- Pd3Au4AgSn8 (space group P-3m1): PBEsol electronic density of states near the Fermi level (within about 0.4 eV) 0.370 states/eV per atom
- Ba3LaO4 (space group P-1), N(O) center (next to 4 Ba and 2 La), on 1 of 16 sublattice sites: r2SCAN electronic density of states near the Fermi level (within about 0.4 eV) 0.202 states/eV per atom
- Ti2TaRuAl4 (space group Pmm2), neutral Vac(Al) center (site 1 of 4), supercell of 32 atoms: PBEsol electronic density of states near the Fermi level (within about 0.4 eV) 0.701 states/eV per atom
- La5Rh2Au (space group Fmmm), Ru substituting for Rh, 1 in 8: PBEsol electronic density of states near the Fermi level (within about 0.4 eV) 1.071 states/eV per atom
- RhPt12In3 (space group P4/mmm), neutral Vac(Pt) center (site 3 of 5), supercell of 32 atoms: OFR2 electronic density of states near the Fermi level (within about 0.4 eV) 0.930 states/eV per atom
- ZrNi2Si2 (space group I4/mmm), Pd(Ni) center, on 1 of 10 sublattice sites: vdW-DF3-opt1 electronic density of states near the Fermi level (within about 0.4 eV) 0.601 states/eV per atom
- Ti3ZnN (space group P63/mmc), As(N) center, on 1 of 6 sublattice sites: PBEsol electronic density of states near the Fermi level (within about 0.4 eV) 0.583 states/eV per atom
- Ti2WTa2C5 (space group R3m), neutral Ti(W) center, supercell of 40 atoms: PBEsol electronic density of states near the Fermi level (within about 0.4 eV) 0.279 states/eV per atom
- dihafnium sulfide (space group P63/mmc), B(S) center, on 1 of 8 sublattice sites: r2SCAN electronic density of states near the Fermi level (within about 0.4 eV) 0.363 states/eV per atom
- L12 FePd3 (space group Pm-3m), Au(Pd) center, on 1 of 24 sublattice sites: LDA electronic density of states near the Fermi level (within about 0.4 eV) 1.159 states/eV per atom, spin polarization near the Fermi level -55.49 %, largest local magnetic moment (spin contribution) 3.114 Bohr magnetons
- Co2Pt2PdNi (space group P4mm), Ru(Co) center (next to 4 Co and 8 Pt), 12.5% Ru-doped: PBEsol electronic density of states near the Fermi level (within about 0.4 eV) 1.263 states/eV per atom, spin polarization near the Fermi level -45.86 %, net spin magnetic moment per cell 19.68 Bohr magnetons, largest local magnetic moment (spin contribution) 1.966 Bohr magnetons
- La2RuIrP2O2 (space group P-4m2): r2SCAN electronic density of states near the Fermi level (within about 0.4 eV) 0.161 states/eV per atom